Calculated properties

the dissociation of adsorbed HCOOH to adsorbed HCO and OH on the Ru(0001) surface with CO preadsorbed at a coverage of 5.9 nm⁻² (periodic surface cell of 1.02 square nanometres) was studied in rev-vdW-DF2 (remark: this method missed its lab check on clean surfaces' barriers; any barrier to entering the layer is left out), where its ETS − E(gas-phase reactant) equals -0.48 eV.